Simulation summary

Task: estimate the PBEsol result for SrMg₂Pt (space group R3m, #160).
Answer: density of states within about 0.2 eV of the Fermi level 0.551 states/eV per atom, mean Fermi velocity 5.825 10⁵ m/s, shear modulus (Hill average) 16.05 GPa, Young's modulus (Hill average) 42.62 GPa, elastic constant C11 79.49 GPa and elastic constant C12 47.22 GPa

Q: What does HISS give for TlCdInBr₆(11-20) (space group P312, #149) (10.5 Å thick)?
A: The calculated band gap is 4.37 eV.